Calculated properties

| Formula | Case | Theory | Remark | Result |
|---|---|---|---|---|
| SiH4 adsorbate on an AlN(10-10) slab whose top Al each carry one F and whose top N each carry one H | molecular adsorption, coverage 1.08 nm⁻² | r2SCAN+rVV10 | - | net Bader charge of the adsorbate 0.03 e; ΔE_vac on adsorption -0.22 eV |
| Br2 adsorbed on bare Ge(100), with buckled dimers (p(2×2)) | coverage 0.78 per nm², intact | r2SCAN+rVV10 | the gap nearly closes, so it's sensitive to the cell and method; at best metastable, as a reacted form is lower in r2SCAN+rVV10 | net Bader charge of the adsorbate -0.59 e; ΔE_vac on adsorption 1.88 eV |
| WOCl4/NiSi(010), clean surface, Pnma setting (b shortest) | molecular adsorption, coverage 0.89 nm⁻² | r2SCAN+rVV10 | the thin slab distorts; the surface is metastable, as it has a lower form; at best metastable, as a reacted form is lower in r2SCAN+rVV10 | net Bader charge of the adsorbate -1.78 e; Φ(with adsorbate) − Φ(without adsorbate) 0.57 eV |
| adsorbed CH3CO on Rh(211) | - | rev-vdW-DF2 | - | net Bader charge of the adsorbate -0.20 e; work function shift on adsorption at 1 adsorbate per 1.07 nm² -0.36 eV; maximum harmonic vibrational wavenumber of the adsorbate 3035 cm⁻¹ |
| InCl3/Si(100)-(2×1)-H (one H bonded to each dimer atom) | molecular adsorption, coverage 0.85 nm⁻² | r2SCAN+rVV10 | at best metastable, as a reacted form is lower in r2SCAN+rVV10 | net Bader charge of the adsorbate -0.13 e; ΔE_vac on adsorption 0.65 eV |
| adsorbed CH3CO on Ru(10-15) | - | rev-vdW-DF2 | - | net Bader charge of the adsorbate -0.59 e; work function shift on adsorption at 1 adsorbate per 1.35 nm² -0.09 eV; maximum harmonic vibrational wavenumber of the adsorbate 3020 cm⁻¹ |
| CoCp(CO)2 adsorbed on Ir(111), with a quarter layer of O in fcc hollows (2×2) | molecular adsorption, coverage 0.98 nm⁻² | r2SCAN+rVV10 | partly dissociated, with a bond stretched by over 18%; at best metastable, as a reacted form is lower in r2SCAN+rVV10; a bond of the surface opens | net Bader charge of the adsorbate 0.83 e; Φ(with adsorbate) − Φ(without adsorbate) -0.61 eV |
| Co(CH2CHCH2)(CO)2 adsorbed on Co(0001) | - | rev-vdW-DF2 | - | net Bader charge of the adsorbate -1.02 e; work function shift on adsorption at 1 adsorbate per 0.85 nm² -0.29 eV; maximum harmonic vibrational wavenumber of the adsorbate 3084 cm⁻¹ |
| CH3 adsorbed on Al-terminated θ-CuAl2(001) precovered with 4.1 CH3 per nm² | in-plane cell area 1.46 nm² | rev-vdW-DF2 | the surface itself rearranges | net Bader charge of the adsorbate -0.70 e; change in surface work function after adsorption -0.02 eV; maximum harmonic vibrational wavenumber of the adsorbate 3033 cm⁻¹ |
| ZnMe2 adsorbed on amorphous SiO2 with 4.1 OH per nm² | molecular adsorption, coverage 0.69 nm⁻² | r2SCAN+rVV10 | one small patch, and a learned potential made the glass; the surface is metastable, as it has a lower form | net Bader charge of the adsorbate 0.04 e; ΔE_vac on adsorption 0.26 eV |
| SiH3(NMe2) adsorbed on a free monolayer of h-BN | coverage 0.74 per nm², intact | r2SCAN+rVV10 | - | net Bader charge of the adsorbate 0.00 e; ΔE_vac on adsorption -0.05 eV |
| SiCl4 on beta-Si3N4 (10-10) having 4.5 NH2/nm² plus 4.5 NH/nm² | molecular adsorption, coverage 0.76 nm⁻² | r2SCAN+rVV10 | - | net Bader charge of the adsorbate -0.10 e; ΔE_vac on adsorption 1.85 eV |
| HNMe2 adsorbed on θ-TaN(0001), with a full layer of NH in the places of the next N | molecular adsorption, coverage 1.12 nm⁻² | r2SCAN+rVV10 | an idealized termination | net Bader charge of the adsorbate -0.02 e; Φ(with adsorbate) − Φ(without adsorbate) 0.28 eV |
| atomic H adsorbed on Si-terminated C54-TiSi2(111) precovered with 17.6 Ti per nm² | 1.36 nm² cell | rev-vdW-DF2 | the program warned about an electronic state | net Bader charge of the adsorbate -0.70 e; change in surface work function after adsorption 0.02 eV; maximum harmonic vibrational wavenumber of the adsorbate 1129 cm⁻¹ |
| HCl on fluorinated bixbyite Y2O3(111) (9.3 F/nm²) | molecular adsorption, coverage 0.52 nm⁻² | r2SCAN+rVV10 | one of several forms of this termination; at best metastable, as a reacted form is lower in r2SCAN+rVV10; a bond of the surface opens | net Bader charge of the adsorbate -0.06 e; ΔE_vac on adsorption 0.22 eV |
| HCl adsorbed on Mo(110) precovered with 5.3 C per nm² | 1.12 nm² cell | rev-vdW-DF2 | an adsorbed state may be short-lived; the layer has a lower arrangement that the search missed | net Bader charge of the adsorbate 0.01 e; change in surface work function after adsorption -0.43 eV; maximum harmonic vibrational wavenumber of the adsorbate 2674 cm⁻¹ |